MgBeSi₂P₄ (I4̄) (T = 300 K) was studied in DFT-r2SCAN, where its lattice thermal conductivity κ_L equals 36 W/m-K, its isotopically pure κ_ph equals 37 W/m-K, its lattice thermal conductivity at a grain size of 100 nm equals 14 W/m-K, its phonon thermal diffusivity equals 21 mm²/s, its C_V equals 1.76 MJ/(m³ K) and its anharmonic linewidth/frequency (heat-capacity-weighted, %) equals 0.41.
ZnCl2 (P42/nmc) was studied in r²SCAN and r²SCAN+rVV10, where its optical dielectric constant equals 3.04, its lattice contribution to the permittivity ε_latt equals 2.86, its index of refraction (n) equals 1.74, its Δn equals 0.065, its normal-incidence reflectivity from ε_∞ equals 0.073 and its electronic dipole polarizability equals 6.83 Å³ per formula unit. In experiments on ZnCl2 (phase not stated), the refractive index is 1.687 (at 589 nm).
ZnInGaTe₂Se₂ (C2) was studied in r²SCAN+rVV10 and r²SCAN, where its elastic constant C46 equals 0.5 GPa.
NaLaTiO₄ (P4/nmm) was studied in DFT-r2SCAN, where its NN Ti–O separation equals 1.74 Å, its NN Na–O separation equals 2.28 Å and its NN La–O separation equals 2.38 Å.
Cu₂HgSiTe₂Se₂ (Fmm2) (T = 300 K) was studied in r²SCAN+rVV10, where its a-axis lattice thermal conductivity of a single 100 nm grain equals 0.87 W/m-K, its phonon thermal conductivity in the b direction inside one 100 nm grain equals 0.88 W/m-K and its intragranular κ_lat along the c axis (grain size 100 nm) equals 0.55 W/m-K.
BaSbF₅ (Pbcm) (T = 300 K) was studied in DFT-r2SCAN, where its a-axis lattice thermal conductivity of a single 100 nm grain equals 0.69 W/m-K, its phonon thermal conductivity in the b direction inside one 100 nm grain equals 0.68 W/m-K and its intragranular κ_lat along the c axis (grain size 100 nm) equals 0.97 W/m-K.
sodium hexahydroxyplatinate(IV) (Na₂Pt(OH)₆) (P3̄) was studied in r²SCAN+rVV10, where its E_coh with spin-orbit coupling equals 3.83 eV per atom.
Zr₅Rh₃ (P6₃/mcm) was studied in DFT-r2SCAN, where its plasma frequency along the a axis equals 2.1 eV and its c-axis plasma frequency equals 3.9 eV.